First-principles data

tetragonal BaMg₂V₂O₈ (I4₁/acd)
functional: r2SCAN
first moment of the normalized barium partial phonon density of states: 100 cm-1
first moment of the normalized magnesium partial phonon density of states: 308 cm-1
first moment of the normalized vanadium partial phonon density of states: 425 cm-1
first moment of the normalized oxygen partial phonon density of states: 443 cm-1

tetragonal BaCdPF (P4/nmm)
functional: r2SCAN
first moment of the normalized barium partial phonon density of states: 95 cm-1
first moment of the normalized cadmium partial phonon density of states: 98 cm-1
first moment of the normalized phosphorus partial phonon density of states: 219 cm-1
first moment of the normalized fluorine partial phonon density of states: 223 cm-1

tetragonal Cu₂MnInS₄ (I4̄2m)
functional: r2SCAN
first moment of the normalized copper partial phonon density of states: 126 cm-1
first moment of the normalized manganese partial phonon density of states: 175 cm-1
first moment of the normalized indium partial phonon density of states: 120 cm-1
first moment of the normalized sulfur partial phonon density of states: 257 cm-1

cubic Rb₂CoF₆ (Fm3̄m)
functional: r2SCAN+U
first moment of the normalized rubidium partial phonon density of states: 81 cm-1
first moment of the normalized cobalt partial phonon density of states: 384 cm-1
first moment of the normalized fluorine partial phonon density of states: 305 cm-1

orthorhombic Mg₂CdZn₂Se₅ (Imm2)
functional: r2SCAN+rVV10
first moment of the normalized magnesium partial phonon density of states: 255 cm-1
first moment of the normalized cadmium partial phonon density of states: 102 cm-1
first moment of the normalized zinc partial phonon density of states: 143 cm-1
first moment of the normalized selenium partial phonon density of states: 148 cm-1

trigonal YCu₃S₃ (P3̄1m)
functional: r2SCAN
first moment of the normalized yttrium partial phonon density of states: 146 cm-1
first moment of the normalized copper partial phonon density of states: 105 cm-1
first moment of the normalized sulfur partial phonon density of states: 257 cm-1

monoclinic hafnium(IV) chloride (HfCl₄) (P2/c)
functional: r2SCAN+rVV10
first moment of the normalized hafnium partial phonon density of states: 122 cm-1
first moment of the normalized chlorine partial phonon density of states: 187 cm-1

NbCuGa2 (P4/mmm)
functional: r2SCAN
first moment of the normalized niobium partial phonon density of states: 192 cm-1
first moment of the normalized copper partial phonon density of states: 134 cm-1
first moment of the normalized gallium partial phonon density of states: 169 cm-1